Simulation summary

Formula; Symmetry; System; Method; Pairing energy for (Ba_Hf-Lu_Hf) (q = -3) from Ba_Hf (q = -2) + Lu_Hf (q = -1) (positive if bound) [eV]
monoclinic HfO2; No. 14; Ba–Lu defect pair (BaHf–LuHf); r²SCAN; -0.31